1. NbTaLi2O6 [R3, No. 146], H_i center: DFT-HSE06 ZPL energy for hole capture by the 0 charge state 4.31 eV, Franck–Condon relaxation energy on hole trapping by the 0 charge state 1.00 eV, avg. phonon energy (h⁺ capture at q = 0) 90 meV, lower-bound Huang-Rhys factor for capture of a hole by the defect with charge 0 11.1, classical barrier for nonradiative hole capture in charge state 0 2.73 eV, photoluminescence peak energy for radiative recombination of a valence-band hole with the defect in charge state 0 3.31 eV